DFT results

At the RPBE level, Sc at the Σ11 (332)[1-10] STGB in bcc Mo (Γ = 1/0.93 atoms/nm²) (remark: the same calculation in r2SCAN missed its lab check) shows a minimum segregation energy over all sites, relative to a substitutional site in bulk Mo (negative if bound) of -0.52 eV.